Simulation summary

| formula | symmetry | system | theory | remark | result |
|---|---|---|---|---|---|
| tantalum vanadium iron phosphide TaVFe2P2 | Pmn21 | - | MS1 | - | density of electronic states g(E) within roughly 0.4 eV on either side of the Fermi level 0.459 states/eV per atom |
| nickel chromium sulfide NiCr2S4 | I41/amd | Zn incorporated on the Ni sublattice (Zn_Ni), substitution level 1/4 | r2SCAN meta-GGA | doubtful | density of electronic states g(E) within roughly 0.4 eV on either side of the Fermi level 0.253 states/eV per atom; spin polarization around the Fermi energy 91.89 %; total spin moment per cell 18 μ_B; highest spin moment of any atom 2.835 μ_B |
| HfNb2CN2 | I4mm | - | r2SCAN meta-GGA | - | density of electronic states g(E) within roughly 0.4 eV on either side of the Fermi level 0.277 states/eV per atom |
| calcium ruthenium silver oxide Ca2RuAg3O6 | C2/m | Zn incorporated on the Ag sublattice (Zn_Ag) (3-fold site), substitution level 1/9 | DFT (PBEsol) | not the ground state | density of electronic states g(E) within roughly 0.4 eV on either side of the Fermi level 0.220 states/eV per atom; spin polarization around the Fermi energy -7.62 %; total spin moment per cell 7.994 μ_B; highest spin moment of any atom 1.535 μ_B |
| zirconium nickel germanide Zr4Ni7Ge6 | Im-3m | neutral Zr vacancy (V_Zr), periodic cell with 34 atoms | r2SCAN meta-GGA | - | density of electronic states g(E) within roughly 0.4 eV on either side of the Fermi level 0.682 states/eV per atom |
| Zr-Pt compound Zr3Pt5 | P4/mmm | - | r2SCAN meta-GGA | - | density of electronic states g(E) within roughly 0.4 eV on either side of the Fermi level 0.428 states/eV per atom |
| dimagnesium silicide | Pnma | Cd incorporated on the Mg sublattice (Cd_Mg) (13-fold site), substitution level 1/32 | DFT-LDA | - | density of electronic states g(E) within roughly 0.4 eV on either side of the Fermi level 0.227 states/eV per atom |
| Ir-Ag-Zn compound IrAg2Zn5 | C2/m | - | HSEsol | - | density of electronic states g(E) within roughly 0.4 eV on either side of the Fermi level 0.234 states/eV per atom |